Calculated properties

At the WC level, O6PbSrTi2 in Imm2 (in the unit cell of BaSrTi2O6) shows a calculated smallest direct gap of 2.214 eV. According to PBE+U, AgCoO2 in R-3m has a lowest optical phonon at the zone centre (negative if imaginary) of 91.19 cm⁻¹. According to DFT (PBE), Al2GaPtRu2 in Cmmm (under an applied pressure of 10 GPa) has a density of states at the Fermi level of 0.210 states/eV per atom. According to DFT (PBEsol), GeS2Sn in R-3m (in the unit cell of SnGeSe2) has a mean distance to the nearest neighbour of 2.843 Å and a mean distance from the S site to its 6 nearest neighbours of 2.878 Å.